Calculated properties

Task: estimate the PET-MAD-S 1.6 (machine-learned potential) result for ZrAl3-type Pd3In.
Answer: minimum optical phonon frequency ω_min at the Γ point (imaginary modes negative) 93.54 cm-1

Task: estimate the PBEsol result for SrZn2AlSi in Imm2, no. 44 (remark: without LO-TO splitting).
Answer: highest optical phonon frequency at Γ 339 cm-1

Q: What does r2SCAN give for Zr2HfC2N in P-3m1, no. 164 (fixed Zr2NbC2N cell)?
A: The density of states N(E) averaged over approximately E_F ± 0.2 eV is 0.160 states/eV per atom, the orientationally averaged unscreened plasma frequency is 5.469 eV, the in-plane Drude plasma frequency is 5.865 eV, the intraband plasma frequency ω_p (E ∥ c) is 4.576 eV, the directionally averaged resistivity–mean free path product is 15.47 10⁻¹⁶ Ω m² and the resistivity–mean free path product in the basal plane is 13.46 10⁻¹⁶ Ω m².

Q: What does rVV10 give for Si3GeS4Se4 in P1, no. 1?
A: The formation energy from the elements is -0.49 eV atom⁻¹.

Task: estimate the PBEsol result for Ta2V in P4/nmm, no. 129.
Answer: mean atomic volume 16.2 Å^3/atom

Task: estimate the r2SCAN+rVV10 result for MoBr6 in R-3 (remark: without LO-TO splitting).
Answer: highest optical phonon frequency at Γ 233 cm-1

Q: What does RPA@r2SCAN give for TaMoCN in Pmm2, no. 25?
A: The formation energy from the elements is -0.70 eV atom⁻¹.

Q: What does OFR2 give for La2Rh2Sb in Immm, no. 71?
A: The formation energy from the elements is -0.93 eV atom⁻¹.

As measured, unstrained BN (h-BN, P63/mmc) has a thermal conductivity of 602 W/(m K) (in the basal plane, 298 K, trilayer, uncertainty 247). As measured, unstrained BN (hexagonal, P63/mmc) has a thermal conductivity of 3 W/(m K) (along c, approximate value). As measured, unstrained BN (α (hexagonal), P63/mmc) has a thermal conductivity of 20 W/(m K) (ceramic).
Task: estimate the r2SCAN+rVV10 result for hexagonal BN (under uniaxial strain of +1.5% in the [1-100] direction) (remark: doubtful).
Answer: average κ_L at 300 K 291.6 W/(m K), lattice thermal conductivity perpendicular to the c axis at 300 K 433.8 W/(m K), κ_L along the c axis at 300 K 7.310 W/(m K) and mean phonon thermal conductivity κ_ph at 300 K, excluding phonon-isotope scattering 349.6 W/(m K)

Q: What does TASK give for In2Ga4PAs5 in Pmm2, no. 25?
A: The hole effective mass (harmonic mean over directions) is 0.163 mₑ.

Task: estimate the rMS-RPBEl result for C15 LuIr2.
Answer: density of states N(E) averaged over approximately E_F ± 0.2 eV 0.675 states/eV per atom

Q: What does HISS give for CoNiCuAl2 in P3m1, no. 156 (sheared by +3% between the [0001] and [1-100] axes)?
A: The theoretical bandgap is 0.00 eV.

Task: estimate the PET-OMat-S (machine-learned potential) result for Co2Sn3Pb in Fmm2, no. 42 (at 2 GPa) (remark: without LO-TO splitting).
Answer: highest optical phonon frequency at Γ 210 cm-1

Q: What does r2SCAN+rVV10 give for Co2PdPt5 in I4/mmm, no. 139?
A: The magnetic moment is 0.77 μ_B/atom.

When unstrained Ga2O3 (β, C2/m) is measured, the smallest direct gap is 4.9 eV (ARPES).
Q: What does HSE06 give for beta-Ga2O3 (biaxially strained by -2.4% in the (100) plane)?
A: The theoretical min. direct gap is 4.328 eV.

Task: estimate the PBEsol result for Ti2S in P63/mmc, no. 194.
Answer: density of states N(E) averaged over approximately E_F ± 0.2 eV 0.702 states/eV per atom, orientationally averaged unscreened plasma frequency 2.006 eV, in-plane Drude plasma frequency 2.064 eV, intraband plasma frequency ω_p (E ∥ c) 1.885 eV, directionally averaged resistivity–mean free path product 24.86 10⁻¹⁶ Ω m² and resistivity–mean free path product in the basal plane 23.41 10⁻¹⁶ Ω m²

Task: estimate the GW (G0W0@HSE06) result for MgCdS2 in R3m.
Answer: theoretical bandgap 3.55 eV

Q: What does SevenNet-l3i5 (machine-learned potential) give for Tl2SnPbBr6 in R3?
A: The Hill shear modulus is 3.84 GPa, the Hill-averaged Young's modulus is 10.12 GPa, the C11 is 12.49 GPa, the C12 is 6.54 GPa, the C13 is 7.79 GPa and the C33 is 14.23 GPa.

Task: estimate the MACE-MPA-0 (machine-learned potential) result for RuLiZn2 in P4/mmm (remark: without LO-TO splitting).
Answer: highest optical phonon frequency at Γ 357 cm-1

Q: What does HSE06 give for Cd3Zn2Se2Te3 in Imm2, no. 44 (biaxially strained by +2% in the (010) plane) (remark: without LO-TO splitting)?
A: The highest optical phonon frequency at Γ is 194 cm-1.

Task: estimate the PBEsol result for Au5Ag in P4/mmm, no. 123 (fixed Au5Cu cell) (remark: without LO-TO splitting).
Answer: highest optical phonon frequency at Γ 189 cm-1

Q: What does HSE06 give for spinel CdIn2O4 in Fd-3m, no. 227 (+2% (110) biaxial strain, out-of-plane dimension fixed)?
A: The theoretical min. direct gap is 2.399 eV.

Q: What does r2SCAN+D3(BJ) give for Zn2SnGeP4 in I-4?
A: The minimum optical phonon frequency ω_min at the Γ point (imaginary modes negative) is 92.11 cm-1, the average ε_∞ is 10.48 and the polarization-averaged long-wavelength refractive index is 3.237.

Task: estimate the PET-OMat-S (machine-learned potential) result for Mg3VO4 in Cmmm, no. 65 (remark: not the ground state).
Answer: Hill shear modulus 106.0 GPa, Hill-averaged Young's modulus 256.9 GPa, Poisson's ratio (Voigt–Reuss–Hill average) 0.212, longitudinal sound speed in the polycrystalline material 8.610 km s⁻¹, S-wave velocity of the polycrystalline material 5.204 km s⁻¹ and Θ_D (elastic) 795.9 K